Calculations on the (010) surface plane of B4PAs2Sb (Cm, #8) (5.1 Å film) with r2SCAN yield an avg. NN distance r_NN of 2.010 Å, a separation of the film's two opposite outermost atomic planes of 4.113 Å and a minimum atomic pair distance r_min of 1.893 Å.
With PBEsol, we obtain for the (100) surface plane of Pr2NBi (P4/nmm, #129) (4.6 Å film) an avg. NN distance r_NN of 2.417 Å, a separation of the film's two opposite outermost atomic planes of 2.516 Å and a minimum atomic pair distance r_min of 2.161 Å.
With r2SCAN, we obtain for the (010) surface plane of TaRh6Pt5 (Cmmm, #65) (5.8 Å film) an avg. NN distance r_NN of 2.668 Å, a separation of the film's two opposite outermost atomic planes of 3.700 Å and a minimum atomic pair distance r_min of 2.659 Å.
Calculations on the (100) surface plane of La2Ni2In (P4/mbm, #127) (3.8 Å film) with r2SCAN yield an avg. NN distance r_NN of 2.518 Å, a separation of the film's two opposite outermost atomic planes of 3.025 Å and a minimum atomic pair distance r_min of 2.444 Å.